DFT results

Compound & Symmetry & System & Method & Cell volume per atom [Å3/atom] \\
\hline
La2NiZn & Amm2, No. 38 & +1.5% biaxial strain in the (001) plane & PET-OMat-S (machine-learned potential) & 25.7 \\
Cu2HgSnS4 & I-42m, No. 121 & -2% uniaxial strain along [110] & HISS & 21.1 \\